Computed values

compound & space group & system & theory & remark & result \\
\hline
Au1 Cr4 In1 S8 & F-43m & neutral sulfur vacancy (VS) (next to 3 Cr and 1 In), 28-atom cell & AM05 & - & total spin magnetic moment of the cell 23.97 Bohr magnetons; largest single-site spin moment (m_max) 3.174 Bohr magnetons \\
W2SeTe3 & P-6m2 & Fe substituting for W (site 1 of 3), 1 in 12 & r2SCAN & doubtful: the moment doesn't fit the electron count, so bands are partly filled on this k-mesh & total spin magnetic moment of the cell 2.124 Bohr magnetons; largest single-site spin moment (m_max) 3.466 Bohr magnetons \\
Al1 Hf1 Nb1 O6 & P42nm & neutral antisite niobium on the hafnium sublattice (NbHf), 36-atom cell & r2SCAN & - & total spin magnetic moment of the cell 1 Bohr magnetons; largest single-site spin moment (m_max) 0.300 Bohr magnetons \\
Ga5Al3Se4S4 & P3m1 & neutral Ga-on-S antisite (site 2 of 4), 48-atom cell & rVV10 & - & total spin magnetic moment of the cell 1.001 Bohr magnetons; largest single-site spin moment (m_max) 0.143 Bohr magnetons \\
Al3PAsSb & P3m1 & Ge substituting for Sb, under +2.4% of biaxial strain in the (0001) plane (on the ordered crystal's own axes), 1 in 4 & r2SCAN0 & doubtful & total spin magnetic moment of the cell 0.000 Bohr magnetons; largest single-site spin moment (m_max) 0.000 Bohr magnetons \\
As3 Ga4 In3 P4 & R3m & substitutional tin on the phosphorus site (SnP) (next to 4 In), 1 in 12 & r2SCAN+rVV10 & doubtful: the moment doesn't fit the electron count, so bands are partly filled on this k-mesh & total spin magnetic moment of the cell 0.547 Bohr magnetons; largest single-site spin moment (m_max) 0.088 Bohr magnetons \\
PbGeI4 & C2/m & Al substituting for Pb, 25% Al & r2SCAN+rVV10 & - & total spin magnetic moment of the cell 1 Bohr magnetons; largest single-site spin moment (m_max) 0.444 Bohr magnetons \\
C1 N1 & Pnnm & substitutional beryllium on the nitrogen site (BeN), 1 in 16 & mTASK & - & total spin magnetic moment of the cell 0.999 Bohr magnetons; largest single-site spin moment (m_max) 0.268 Bohr magnetons \\
Mo1 S1 Te3 W1 & Cm & substitutional vanadium on the tungsten site, 1 in 4 & r2SCAN & doubtful: the moment doesn't fit the electron count, so bands are partly filled on this k-mesh & total spin magnetic moment of the cell 0.556 Bohr magnetons; largest single-site spin moment (m_max) 0.374 Bohr magnetons \\
wurtzite InN & P63mc & neutral In vacancy, 36-atom cell & HSEsol & - & total spin magnetic moment of the cell 3 Bohr magnetons; largest single-site spin moment (m_max) 0.549 Bohr magnetons \\
Co4 Ga3 Sn1 & R-3m & substitutional antimony on the tin site (SbSn), 1 in 4 & r2SCAN+rVV10 & doubtful & total spin magnetic moment of the cell 10.09 Bohr magnetons \\
inverse spinel copper(II) gallate & Imma & substitutional silicon on the gallium site (SiGa) (4-fold site), 1 in 8 & r2SCAN+D4 & - & total spin magnetic moment of the cell 3 Bohr magnetons; largest single-site spin moment (m_max) 0.605 Bohr magnetons \\
Hf2 O8 Ti1 W1 & C2 & substitutional sulfur on the oxygen site (SO) (next to 2 Hf and 1 W), 1 in 24 & r2SCAN & - & total spin magnetic moment of the cell 5.976 Bohr magnetons \\
Cu1 F5 Zn1 & C2/c & neutral fluorine vacancy (VF) (site 3 of 3), 28-atom cell & r2SCAN+D4 & not the ground state & total spin magnetic moment of the cell 7 Bohr magnetons; largest single-site spin moment (m_max) 1.183 Bohr magnetons \\
Cd1 Cs1 Gd1 Se3 & Cmcm & substitutional gallium on the cadmium site (GaCd), 1 in 6 & PBEsol & doubtful & total spin magnetic moment of the cell 41.2 Bohr magnetons; largest single-site spin moment (m_max) 6.841 Bohr magnetons \\
FeGa3 (iron trigallide) & P42/mnm & substitutional hafnium on the gallium site (HfGa) (2-fold site), 1 in 24 & r2SCAN+rVV10 & doubtful & total spin magnetic moment of the cell 1 Bohr magnetons; largest single-site spin moment (m_max) 0.724 Bohr magnetons \\